Computed values

Task: estimate the hybrid DFT (HSE06) result for a nearest-neighbor V_Si–Cl_i pair in diamond cubic Si (in its lowest form at each charge) (remark: the spin is unsure).
Answer: algebraically smallest eigenvalue of P_ij, the elastic dipole tensor, in the +1 charge state with E_F at the valence-band edge (positive if the crystal expands) 2.5 eV, middle eigenvalue of the elastic dipole tensor, charge state +1, E_F at the valence band maximum (positive for lattice expansion) 7.5 eV and largest principal elastic dipole component, q = +1, Fermi level referenced to and set at the VBM (positive sign for lattice dilation) 9.8 eV

Task: estimate the DD-r2SCAN result for O on C's site next to O on C's site in C (Fd-3m) (in its lowest form at each charge).
Answer: algebraically smallest eigenvalue of P_ij, the elastic dipole tensor, in the +1 charge state with E_F at the valence-band edge (positive if the crystal expands) -5.7 eV, middle eigenvalue of the elastic dipole tensor, charge state +1, E_F at the valence band maximum (positive for lattice expansion) 17.3 eV and largest principal elastic dipole component, q = +1, Fermi level referenced to and set at the VBM (positive sign for lattice dilation) 25.6 eV

Task: estimate the DFT (r2SCAN) result for a nearest-neighbor Te_Si–V_Si pair in 4H-SiC (P63mc, hexagonal) (in the lowest form on its migration path) (remark: not checked against measurements).
Answer: algebraically smallest eigenvalue of P_ij, the elastic dipole tensor, in the -2 charge state with E_F at the valence-band edge (positive if the crystal expands) -5.2 eV, middle eigenvalue of the elastic dipole tensor, charge state -2, E_F at the valence band maximum (positive for lattice expansion) 9.6 eV and largest principal elastic dipole component, q = -2, Fermi level referenced to and set at the VBM (positive sign for lattice dilation) 19.7 eV

Task: estimate the DFT (r2SCAN) result for K_i in α-quartz SiO2 (in its lowest form at each charge) (remark: depends on the cell's size; not checked against measurements).
Answer: algebraically smallest eigenvalue of P_ij, the elastic dipole tensor, in the +1 charge state with E_F at the valence-band edge (positive if the crystal expands) 5.0 eV, middle eigenvalue of the elastic dipole tensor, charge state +1, E_F at the valence band maximum (positive for lattice expansion) 5.3 eV and largest principal elastic dipole component, q = +1, Fermi level referenced to and set at the VBM (positive sign for lattice dilation) 12.0 eV